Computed values

[r2SCAN] Cu4Au3Al4 in I4/mmm: 450 nm reflectance = 58 %, 550 nm reflectance = 60 %, 633 nm reflectance = 67 %, 650 nm reflectance = 69 %
[r2SCAN] V2RhIr5 in Amm2: 450 nm reflectance = 71 %, 550 nm reflectance = 67 %, 633 nm reflectance = 66 %, 650 nm reflectance = 65 %
[r2SCAN] Ba2Sr2Mg3 in R-3m: 450 nm reflectance = 47 %, 550 nm reflectance = 50 %, 633 nm reflectance = 52 %, 650 nm reflectance = 52 %
[r2SCAN] VPdGa2 in P4/mmm: 450 nm reflectance = 53 %, 550 nm reflectance = 54 %, 633 nm reflectance = 56 %, 650 nm reflectance = 56 %